Computed values

We ran revPBE on a 2D slab of Bi<sub>2</sub>AsSbSe<sub>3</sub>Te<sub>3</sub> and found that its conduction-band effective mass is 0.11 mₑ.